Computed values

| Compound | Symmetry | System | Method | d_max from S to its first coordination shell [angstrom] | Strain averaged over the two transverse directions [%] |
|---|---|---|---|---|---|
| Cu₂B₂S₃Se | Pc | +3% uniaxial strain along [100] | r2SCAN | 1.990 | -0.716 |